Computed values

[r2SCAN+rVV10] monoclinic PbYBiZrO6 (space group P2/c, #13): net magnetic moment = 0.0 μB/atom
[HSE06 hybrid DFT] rocksalt barium oxide: net magnetic moment = 0.0 μB/atom
[r2SCAN meta-GGA] cubic NbC7 (space group P-43m, #215): net magnetic moment = 0.0 μB/atom
[r2SCAN+U] orthorhombic LaMoO3 (space group Cmcm, #63): net magnetic moment = 0.0 μB/atom
[r2SCANh] AlN (space group Fm-3m): net magnetic moment = 0.0 μB/atom
[r2SCAN+rVV10] trigonal Sb4As2Te3 (space group P-3m1, #164): net magnetic moment = 0.0 μB/atom
[r2SCAN+rVV10] monoclinic Cs3BiTe3 (space group C2/c, #15): net magnetic moment = 0.0 μB/atom
[r2SCAN meta-GGA] tetragonal Ag2Zn3ThTe2O12 (space group I41/acd, #142): net magnetic moment = 0.0 μB/atom
[r2SCAN meta-GGA] trigonal Rb2Sc(HPO3)2Cl (space group P-3m1, #164): net magnetic moment = 0.0 μB/atom
[HSE06 hybrid DFT] rhombohedral ordered Mg0.5Cd0.5SnO3 (space group R3, #146): net magnetic moment = 0.0 μB/atom
[r2SCAN+rVV10] tsumoite (bismuth monotelluride): net magnetic moment = 0.0 μB/atom
[r2SCAN meta-GGA] trigonal Al2Si5As2 (space group P3m1, #156): net magnetic moment = 0.0 μB/atom
[r2SCAN meta-GGA] monoclinic NbMoGeAs3 (space group Cm, #8): net magnetic moment = 0.0 μB/atom
[r2SCAN meta-GGA] orthorhombic GaSiCN (space group Pmm2, #25): net magnetic moment = 0.0 μB/atom
[r2SCAN meta-GGA] cubic TaVTc2 (space group Fm-3m, #225): net magnetic moment = 0.0 μB/atom
[r2SCAN meta-GGA] orthorhombic GaSbO4 (gallium antimonate) (space group Cmmm, #65): net magnetic moment = 0.0 μB/atom